First-principles data

hydroxylated m-HfO₂(1̄11) with terminal and bridging OH coverages of 2.3 and 2.3 nm⁻², Hf atom (in C16H41HfN4; bonded to 4 N, and to O of the surface) of reacted Hf(NEt2)4 (turned into C16H41HfN4 (with H from the slab, on O)), surface coverage 0.57 nm⁻² by PBEsol ΔSCF on r²SCAN+rVV10 geometries (remark: its lab check passed, but had no case like this; its calibration, in a metal, may not carry over; other products may be lower; less sure for a transition metal in a compound) -> core-level Hf 4f7/2 binding energy (from the vacuum level of the adsorbate-free surface, calibrated to one measured line) 19.77 eV
non-crystalline In-Zn oxide of metal composition In:Zn = 5:1, Zn atom (bonded to 4 O; 3.98 Å from the defect) at interstitial H (charge -1; as a hydroxyl; nearest metals Zn at 2.2 Å, In at 2.4 Å, In at 2.5 Å, In at 2.7 Å and In at 3.1 Å) by LAK on r²SCAN geometries (remark: such values missed their lab check; a learned potential made the glass; the structure isn't a minimum in HSE06; it may ionize in a larger cell; metals trap two of the electrons, and in HSE06 such forms are almost never as stable as charge +1; includes a lasting rearrangement of the glass) -> quadrupole coupling C_Q of ⁶⁷Zn 18.6 MHz